Hf3TaS2Te5Se (Pm), +3% biaxial (010) strain at constant perpendicular cell length by HSE06+D3(BJ) -> D(E) averaged from about 0.4 eV below to about 0.4 eV above EF 0.300 states/eV per atom, strain energy Es 12.60 meV per atom, mean in-plane stress (negative in compression) 2.459 GPa